Calculated properties

Sn$_{4}$PbSiN$_{2}$ in P2/m, No. 10 was studied in DFT-HSE06, where its volume equals 20 Å^3/atom.
Nb$_{2}$Mo$_{5}$W$_{5}$ in P2/c, No. 13 (under biaxial strain of +1% in the (001) plane) was studied in CHGNet 0.3.0 (machine-learned potential), where its E(ε) − E(0) equals 2.054 meV atom⁻¹ and its half-trace of the in-plane stress tensor (compression negative) equals 1.990 GPa.
SnSi6C7 in Imm2 was studied in PET-OMat-S (machine-learned potential), where its volume equals 11 Å^3/atom.
V$_{2}$WCr$_{2}$ in R-3m, No. 166 was studied in MACE-MPA-0 (machine-learned potential), where its bulk modulus equals 275 GPa.
Ti2RuNiBi2 in I-42d (on the lattice of Zr2RuNiBi2) was studied in DFT-PBEsol, where its G$_{VRH}$ equals 38.83 GPa, its Hill Young's modulus E$_{H}$ equals 101.2 GPa, its elastic constant C$_{11}$ equals 148.0 GPa, its elastic constant C$_{12}$ equals 53.98 GPa and its elastic constant C$_{13}$ equals 55.18 GPa.
Within DFT-PBEsol, BaCaAl$_{2}$O$_{5}$ in Cm, No. 8 is found to have a photon energy at which the absorption coefficient reaches 10 μm⁻¹ of 4.252 eV, a reflectance (589 nm) of 11.90 %, a refractive index n (λ = 589 nm) of 2.053, an optical constant k at λ = 589 nm of 0.000, a refractive index n (λ = 193 nm) of 2.528 and an optical constant k at λ = 193 nm of 0.583.
Within PET-OMat-S (machine-learned potential), Co$_{2}$Al$_{3}$ in P-3m1, No. 164 (remark: without LO-TO splitting) is found to have a highest phonon wavenumber at q = 0 (without LO–TO splitting) of 375 1/cm.
PuRh$_{3}$ in Pm-3m, No. 221 (under biaxial strain of +3% in the (110) plane) was studied in PET-OMat-S (machine-learned potential), where its E(ε) − E(0) equals 24.48 meV atom⁻¹ and its half-trace of the in-plane stress tensor (compression negative) equals 7.987 GPa.